tetragonal (P42/nmc) Hf0.5Zr0.5O2 with Si on 6.25% of the cation sites and uncompensated vacancies on 1.56% of the O sites, stress-free, one quasi-random Hf15Zr15Si2O63 cell by DFT-HSE06 (remark: the same calculation in r2SCAN+rVV10 missed its lab check; the tetragonal cell is distorted, and is tetragonal only on average; the cell is held, and may deform if free) → mean static permittivity (at fixed strain) 45.0, lowest principal static permittivity (at fixed strain) 19.4, middle principal static permittivity (at fixed strain) 41.1, highest principal static permittivity (at fixed strain) 74.7
polar o-ZrO2 with 3.12% of the cations replaced by Ca and 1.56% of the O sites left vacant as compensation, (001) epitaxial film, -1% biaxial strain, alloy modeled by one Zr31CaO63 SQS by DFT-PBEsol (remark: not checked against measurements) → mean static permittivity (at fixed strain) 25.5, static permittivity normal to the film (at fixed strain) 28.0, mean optical permittivity 5.44, static permittivity along the long axis a (at fixed strain) 21.8, static permittivity along b (at fixed strain) 26.7, static permittivity along the polar axis c (at fixed strain) 28.0
(Ba, Ta)-codoped t-ZrO2 (P42/nmc) with dopants on 3.12% and 6.25% of cation sites, respectively, fully relaxed, single Zr29Ta2BaO64 SQS by DFT (LDA) (remark: the same calculation in r2SCAN+rVV10 missed its lab check) → mean static permittivity (at fixed strain) 44.1, lowest principal static permittivity (at fixed strain) 23.2, middle principal static permittivity (at fixed strain) 50.7, highest principal static permittivity (at fixed strain) 58.5
m-phase ZrO2 (P21/c), Si dopant at 6.25% of cation sites, non-charge-compensated O vacancies at 1.56% of O sites, fully relaxed, single Zr30Si2O63 SQS by DFT (LDA) (remark: not checked against measurements) → mean static permittivity (at fixed strain) 19.8, mean optical permittivity 5.31, lowest principal static permittivity (at fixed strain) 17.2, middle principal static permittivity (at fixed strain) 20.2, highest principal static permittivity (at fixed strain) 22.0